When a B substitutional neighboring Ni at an interstitial site (B_Si–Ni_i) in diamond cubic silicon (charge 0, spin 1/2, about Cs symmetry, nucleus: Si with 1 B at 2.17 Å, 3 Si at 2.38 to 2.42 Å and 1 Ni at 2.54 Å, 2.54 Å from the atom with the most spin) is calculated with PBEsol on HSE06 geometries (remark: another electronic state than HSE06's; the isotropic part lacks core polarization), the isotropic ²⁹Si hyperfine parameter A_iso is -2.43 MHz and the ²⁹Si anisotropic hyperfine parameter b (with A∥ = a + 2b) is 0.99 MHz.

When an O atom (neighbours Zn at 1.92 Å (which has 4 O), Zn at 2.04 Å (4 O), Ga at 2.08 Å (4 O), In at 2.12 Å (5 O); 2.49 Å from the defect) at an O vacancy (charge 0; the missing O was bonded to 2 Ga and 2 Zn; nearest metals Ga at 1.5 Å, Ga at 1.6 Å, Zn at 2.5 Å, Zn at 2.8 Å and Zn at 3.3 Å) in amorphous 1:1:4 indium-gallium-zinc oxide is calculated with r2SCAN with half a core hole (remark: such values missed their lab check; a learned potential made the glass; includes a lasting rearrangement of the glass), the defect-induced shift of the same atom's O K-edge onset is -0.22 eV and the O K-edge XAS centroid shift vs. the same atom in the defect-free structure is -0.14 eV.

We ran PBEsol on copper grain-boundary diffusion along the CSL Σ5 (310)[001] symmetric tilt boundary in face-centred cubic iridium (remark: the same calculation in r2SCAN missed its lab check) and found that its segregation energy referenced to the solute's lowest-energy site in bulk Ir (negative values favor segregation) is -0.23 eV.

We ran r2SCAN+rVV10 on the band of the Hf-O stretch of O bonded to Hf and Zr (one mode per cell) at the reacting site before the step O-H* + O-HfCl3* → (O)2HfCl2* + HCl (earlier: HfCl4 binds at O-H and loses Cl as HCl) on hydroxylated monoclinic ZrO2(-111), with 4.5 bridging OH per nm² (1.3 nm² cell) (remark: not checked against measurements) and found that its IR band intensity per simulation cell (electric field along the surface normal) is 53 km/mol.

We ran rev-vdW-DF2 on the reaction Rh(MeCp)(chd)* → Rh(chd)* + (MeCp)* on Rh(211) (chd: 1,3-cyclohexadiene) (remark: this method missed its lab check; an adsorbate's ring lies on the surface, and has nearly left its metal; no saddle, as the path falls straight to the products) and found that its maximum energy along the proposed reaction path, relative to the adsorbed reactant is 0.12 eV.

When a Ga atom (bonded to 4 O; to 5 O without the defect; 3.47 Å from the defect) at interstitial H (charge -1; as a hydroxyl; nearest metals Ga at 2.4 Å, Ga at 2.6 Å, Zn at 2.7 Å, Ga at 2.8 Å and In at 3.0 Å) in amorphous 1:4:1 indium-gallium-zinc oxide is calculated with LAK on r2SCAN geometries (remark: such values missed their lab check; a learned potential made the glass; it may ionize in a larger cell; metals trap two of the electrons, and in HSE06 such forms are almost never as stable as charge +1), the C_Q(⁷¹Ga) is 22.5 MHz.

We ran PBEsol on HSE06 geometries on Sc at the Al position neighboring Ti at the Al position (ScAl–TiAl) in wurtzite aluminum nitride [P63mc] (charge -1, spin 1, about Cs symmetry, nucleus: Al with 4 N at 1.84 to 1.90 Å, 3.16 Å from the atom with the most spin, mean of 2 alike) (remark: the isotropic part lacks core polarization) and found that its isotropic ²⁷Al HFCC is 4.49 MHz and its ²⁷Al anisotropic hyperfine constant b (A∥ = a + 2b) is 0.51 MHz.

We ran r2SCAN on Nb at the La position (NbLa) in rhombohedral LAO [R-3c] and found that its r_min(Nb–O), charge state q = -1 is 2.13 angstrom and its off-center displacement of Nb (charge state -1) is 0.84 angstrom.